DFT results

1. zinc-blende SiGe: r2SCAN0 (remark: doubtful: it includes the strain energy of another functional's geometry) total energy with respect to the P4322-ordered phase 3.202 meV per atom